When O trapped at a vacancy of Zr in ZrN (space group Fm3̄m, #225) (3 Zr and 4 N around the oxygen atom) is calculated with DFT (r2SCAN), the shortest O-Zr interatomic distance is 2.03 angstrom, the shortest O-N interatomic distance is 2.28 angstrom and the distance from O to the nearest ideal Zr lattice site (vacant) is 1.62 angstrom.